First-principles data

compound & functional & work of separation W_sep [J/m²] & work of adhesion (limited to the metal's work of cohesion) [J/m²] & Young contact angle θY [deg] & equilibrium interfacial distance d0 [Å] \\
\hline
Ni(111) bonded to Ta-terminated TaN(0001) (ε-TaN type) & r²SCAN+rVV10 & 5.57 & 4.94 & 0 & 1.87 \\